amorphous SiO2 with 4.1 OH per nm², C atom (in a molecule with no bond to the surface; bonded to 3 F and C; one of 2 alike) of intact adsorbed hexafluoroacetylacetone (enol), coverage 0.69 per nm² | PBEsol ΔSCF on r²SCAN+rVV10 geometries (remark: not checked against measurements; one small patch, and a learned potential made the glass; the surface is metastable, as it has a lower form) | C 1s XPS chemical shift vs. gas-phase Hhfac (reference C bound to 3 F and C, heavy-neighbor distances 1.34, 1.34, 1.34 and 1.52 Å) -0.74 eV